{"compound": "Pd3V (111) surface", "space_group": "Pm-3m, No. 221", "system": "8.9-Å-thick slab", "method": "BEEF-vdW", "D(E) averaged from about 0.2 eV below to about 0.2 eV above EF [states/eV per atom]": 1.181, "spin polarization P close to the Fermi level [%]": 55.71, "largest local magnetic moment (spin contribution) [μB]": 1.859}